First-principles data

Task: estimate the HSE06 on r2SCAN geometries result for an O atom (bonded to 1 In, 1 Ga and 1 Zn; 2.74 Å from the defect) at an O vacancy holding two H (charge +2; as one H on metal and a hydroxyl; the missing O was bonded to 1 Ga and 3 Zn; nearest metals Ga at 1.6 Å, Zn at 2.1 Å, Zn at 2.1 Å, Zn at 2.6 Å and In at 3.4 Å) in amorphous In-Ga-Zn oxide (In:Ga:Zn = 1:3:6) (remark: such values missed their lab check; a learned potential made the glass).
Answer: quadrupole coupling C_Q of ¹⁷O 5.22 MHz

Task: estimate the r2SCAN with semicore states result for an O atom (bonded to 1 In and 2 Ga at 1.88 to 2.26 Å) in indium gallium oxide (amorphous, 1 In per 2 Ga) (no defects, quench #7) (remark: such values missed their lab check; a learned potential made the glass; the sign means little, as η is near 1).
Answer: quadrupole coupling C_Q of ¹⁷O -4.36 MHz